DFT results

formula, space group, case, method, remark, result, experiment
NiSe, P4_2/mmc, "ε = +3% along [001], all other strain components zero", DFT (LDA), "doubtful: the average over energy may be far from the value at the Fermi level itself, and can even change the other way", N(E) within ~0.2 eV of E_F 0.779 states/eV per atom, -
Al2Ti4CN, P-3m1, -, rev-vdW-DF2, -, N(E) within ~0.2 eV of E_F 0.467 states/eV per atom, -
Ni3Fe3Si2, Pmmm, -, DFT-r2SCAN, -, N(E) within ~0.2 eV of E_F 0.631 states/eV per atom; spin polarization near E_F -15.22 %; largest local spin magnetic moment μ_spin 2.588 Bohr magnetons, -
NiIrRu2, P2/m, at a pressure of 5 GPa, DFT-PBEsol, -, N(E) within ~0.2 eV of E_F 1.189 states/eV per atom; average v_F 3.952 10⁵ m/s, -
Nb4CN2, I4/mmm, under biaxial strain of -1.5% in the (001) plane, DFT-r2SCAN, -, N(E) within ~0.2 eV of E_F 0.439 states/eV per atom; E(ε) − E(0) 11.81 meV atom⁻¹; average in-plane stress (tensile positive) -10.41 GPa, -
W5Mo, Cmmm, -, DFT-PBE, "doubtful: the k-mesh, or the interpolation on it, may be too coarse", N(E) within ~0.2 eV of E_F 0.496 states/eV per atom, -
Nb2Ti3N5, R-3m, sheared by +1.2% between the [11-20] and [0001] axes, DFT-PBEsol, -, N(E) within ~0.2 eV of E_F 0.402 states/eV per atom, -
RuAg3Co2, P2/m, -, DFT (LDA), -, N(E) within ~0.2 eV of E_F 1.132 states/eV per atom; spin polarization near E_F -51.96 %; largest local spin magnetic moment μ_spin 1.510 Bohr magnetons, -
MnAu2, I4/mmm, +2.4% biaxial strain in the (001) plane, rSCAN, -, N(E) within ~0.2 eV of E_F 0.349 states/eV per atom; average v_F 8.189 10⁵ m/s; spin polarization near E_F -21.23 %; largest local spin magnetic moment μ_spin 4.138 Bohr magnetons; E(ε) − E(0) 6.598 meV atom⁻¹; average in-plane stress (tensile positive) 3.111 GPa, "unstrained MnAu2 (CaC2 type, I4/mmm): ordered moment = 3 μB (for Mn)"
moncheite (PtTe2), -, -, vdW-DF-cx, -, N(E) within ~0.2 eV of E_F 0.421 states/eV per atom, -
InPt4La, F-43m, -, DFT-PBEsol, -, N(E) within ~0.2 eV of E_F 0.471 states/eV per atom, -
hcp Hf, P63/mmc, -, RPBE, -, N(E) within ~0.2 eV of E_F 0.792 states/eV per atom, -
AuIn2, Fm-3m, -, r2SCAN+D4, -, N(E) within ~0.2 eV of E_F 0.332 states/eV per atom; average v_F 11.97 10⁵ m/s; Hill-averaged shear modulus G_H 22.90 GPa; polycrystalline Young's modulus (Hill) 62.17 GPa; second-order elastic constant C11 97.49 GPa; second-order elastic constant C12 60.20 GPa, -
Y2Re4SiGeC2, Amm2, at 6 GPa, SCAN, -, N(E) within ~0.2 eV of E_F 0.456 states/eV per atom, -
TaC, F-43m, at 3 GPa, DFT-PBEsol, -, N(E) within ~0.2 eV of E_F 0.355 states/eV per atom; average v_F 7.032 10⁵ m/s; Hill-averaged shear modulus G_H 81.71 GPa; polycrystalline Young's modulus (Hill) 221.1 GPa; ΔH relative to the NaCl-type structure 663.7 meV atom⁻¹, "TaC (Fm-3m) at ambient pressure: shear modulus = 221 GPa, Young's modulus = 560 GPa"
MoTiS2Se2, P3m1, fixed WMoS2Se2 cell, PBE+D3(BJ), -, N(E) within ~0.2 eV of E_F 0.235 states/eV per atom, -